When C14H12N2S4 (space group P-1, No. 2) is calculated with r2SCAN+D3(BJ), the mass density is 1.605 g/cm³, the average nearest-neighbor distance ⟨dNN⟩ is 1.198 Å, the unit cell dimension a is 4.383 Å, the b-axis length is 8.927 Å, the lattice parameter c is 9.280 Å and the average first-shell bond length around the S site is 1.695 Å.
We ran DFT (PBEsol) on Cs2AgCoCl6 (space group P-3m1, No. 164) and found that its mass density is 3.855 g/cm³, its average nearest-neighbor distance ⟨dNN⟩ is 2.552 Å, its unit cell dimension a is 7.043 Å, its lattice parameter c is 6.470 Å and its mean Cs-site bond distance (CN = 9) is 3.530 Å.
When TiIr2 (space group Cmcm, No. 63) is calculated with r2SCAN meta-GGA, the mass density is 16.39 g/cm³, the average nearest-neighbor distance ⟨dNN⟩ is 2.674 Å, the unit cell dimension a is 2.822 Å, the b-axis length is 14.12 Å, the lattice parameter c is 4.398 Å and the mean Ti-site bond distance (CN = 12) is 2.746 Å.
When La2Sn2O7 (space group Fd-3m) (-2% uniaxial strain along [001]) is calculated with r2SCAN meta-GGA, the mass density is 6.801 g/cm³, the average nearest-neighbor distance ⟨dNN⟩ is 2.141 Å, the minimum first-shell distance around Sn is 2.071 Å, the longest center-to-vertex distance in the Sn coordination polyhedron is 2.086 Å and the mean lateral strain ε_lat is 0.620 %.
We ran r2SCAN meta-GGA on PdNi6Ag3Sn2 (space group P-3m1, No. 164) and found that its mass density is 10.09 g/cm³, its average nearest-neighbor distance ⟨dNN⟩ is 2.594 Å, its unit cell dimension a is 4.287 Å, its lattice parameter c is 10.54 Å and its average first-shell bond length around the Ag site is 2.763 Å.
When CdSn2Se2Te (space group I4/mmm) is calculated with DFT (PBEsol), the mass density is 6.615 g/cm³, the average nearest-neighbor distance ⟨dNN⟩ is 2.958 Å, the unit cell dimension a is 4.196 Å, the lattice parameter c is 18.12 Å and the mean Cd-site bond distance (CN = 6) is 2.980 Å.
We ran r2SCAN meta-GGA on Y2Se3 (space group Ia-3, No. 206) and found that its mass density is 4.735 g/cm³, its average nearest-neighbor distance ⟨dNN⟩ is 2.856 Å, its unit cell dimension a is 13.25 Å and its mean Se-site bond distance (CN = 4) is 2.866 Å. In the lab, Y2Se3 (Fddd) shows a density of 5.13 g/cm³.
We ran r2SCAN meta-GGA on ScIrFeB2 (space group I-4m2, No. 119) and found that its mass density is 9.115 g/cm³, its average nearest-neighbor distance ⟨dNN⟩ is 2.166 Å, its unit cell dimension a is 3.563 Å, its lattice parameter c is 9.030 Å and its mean Fe-site bond distance (CN = 4) is 2.225 Å.